Calculated properties

At the r2SCAN level, an O atom (bonded to 2 In and 2 Ga; 3.56 Å from the defect) at an O vacancy (charge +2; the missing O was bonded to 1 In, 1 Ga and 1 Zn; nearest metals In at 2.1 Å, Zn at 2.2 Å, Ga at 2.4 Å, Zn at 2.9 Å and Zn at 3.0 Å) in amorphous InGaZnO4 (remark: such values missed their lab check; a learned potential made the glass) shows a quadrupole coupling C_Q of ¹⁷O of -3.48 MHz and a field-gradient asymmetry η of 0.56.
According to r2SCAN, an O atom (bonded to 3 Ga; 2.83 Å from the defect) at an O vacancy (charge 0; the missing O was bonded to 3 Ga; nearest metals Ga at 1.3 Å, Ga at 1.7 Å, Ga at 3.0 Å, Ga at 3.2 Å and Ga at 3.3 Å) in Ga2O3 (amorphous) (remark: such values missed their lab check; a learned potential made the glass; includes a lasting rearrangement of the glass; the sign means little, as η is near 1) has a quadrupole coupling C_Q of ¹⁷O of -4.53 MHz and a field-gradient asymmetry η of 0.92.